First-principles data

r²SCAN+U+rVV10 run on CsTiBr3 [C2/m], (20-1) surface, ending in half a plane of Br over CsBr, from the bulk band edges finished: electron affinity (EA) = 2.79 eV
r2SCAN run on Zr3Al2 [P42/mnm], (100) slab, outermost layer 2 Zr, subsurface 2 Al finished: work function = 3.50 eV
r2SCAN run on Gd0.875Y0.125NbO4 [C2/c], random alloy finished: mean separation between nearest-neighbor gadolinium and oxygen atoms = 2.39 angstrom, mean separation between nearest-neighbor yttrium and oxygen atoms = 2.37 angstrom
HSE06 run on monoclinic HfO2 [P21/c], S on O's site next to interstitial O (remark: S_O–O_i(+6) has rearranged away from the named sites; S_O–O_i(+6) may not be converged) finished: total magnetic moment in charge state +6 = 0 Bohr magnetons
r2SCAN run on bulk 2H-WSe2, interstitial Na diffusion, q = +1 (remark: r2SCAN's barrier changed by -0.11 eV from the smaller supercell to the larger, so it may not be converged in the cell's size; this method missed its lab check) finished: (0 0 1) in-plane migration barrier = 1.20 eV
HSE06 run on HfSiO4 [I41/amd], vacancy of O next to interstitial H finished: (-1/-2) double acceptor level above the valence band = 6.03 eV, (-1/-2) double acceptor level below the conduction band = 1.21 eV, (-2/-3) triple acceptor level above the valence band = 6.52 eV, (-2/-3) triple acceptor level below the conduction band = 0.72 eV
r²SCAN with HSE06 band edges run on chalcopyrite ZnSiAs2 finished: p-type pinning level above the valence band edge = -0.37 eV, n-type doping limit (E_CBM − E_F) = 0.43 eV
HSE06 run on SrSeO3 [P21/m], (001) surface, ending in O over Se, from the bulk band edges finished: electron affinity (EA) = 1.24 eV